| Formula | Space group | Theory | Result |
|---|---|---|---|
| Rb2PuBr2Cl4 | C2/m | HSE06 | calculated least direct gap 2.75 eV |
| K$_2$ZrI$_2$Br$_4$ | C2/m | r2SCAN+rVV10 | mean Bader basin volume (K) 23.4 Å³; mean Bader basin volume (Zr) 13.1 Å³; mean Bader basin volume (I) 49.2 Å³; mean Bader basin volume (Br) 39.6 Å³ |
| Ba3Sb2O6 | C2/m | r2SCAN | mean Bader charge (Ba) 1.57 e; mean Bader charge (Sb) 1.81 e; mean Bader charge (O) -1.39 e |
| TaSe$_2$S | Cmcm | r2SCAN+rVV10 | elastic constant (C44) 9.0 GPa; elastic constant (C55) 49.8 GPa; elastic constant (C66) 12.0 GPa |
| Ti$_2$Nb$_4$Zn$_3$C$_3$ | C2/c | r2SCAN | energy of formation -0.50 eV per atom |
| Y2AgIn | P4/mmm | r2SCAN | volume 25.3 Å³ per atom |
| La2Pt3InAl4 | P-4m2 | r2SCAN | field gradient Vzz (La) 7.53 ×10²¹ V/m²; field gradient's asymmetry (La) 0.36; quadrupole coupling size (La) 37.5 MHz; highest NQR line (La) 7.93 MHz; field gradient Vzz (In) -12.5 ×10²¹ V/m²; field gradient's asymmetry (In) 0.00 |
| MgTc$_2$O$_8$ | P$\bar{3}$m1 | r2SCAN with spin–orbit coupling | valence spin splitting 0.00 meV; valence spin splitting coefficient α 0.00 eV Å; conduction spin splitting 0.00 meV; conduction spin splitting coefficient α 0.00 eV Å |
| Ca2ScPd4Sn3 | P-4m2 | r2SCAN | permittivity at 633 nm (ε1) -5.4; permittivity at 633 nm (ε2) 11 |
| Bi6O8S | R-3 | r2SCAN | energy above hull 26 meV/atom; cohesive energy 3.80 eV/atom; density 8.37 g/cm³; formation energy with spin-orbit coupling -1.010 eV/atom |
| Ni7InP2 | I4/mmm | r2SCAN | reflectance (450 nm) 53 %; reflectance (550 nm) 55 %; reflectance (633 nm) 60 %; reflectance (650 nm) 60 % |
| Sr$_2$MgPd$_3$Ga$_4$ | P$\bar{4}$m2 | r2SCAN | calculated band gap 0.00 eV |